Simulation summary

HSE06 run on TaWMo2 intermetallic (Imm2), (010) facet, thickness t = 6.7 Å finished: work function = 4.80 eV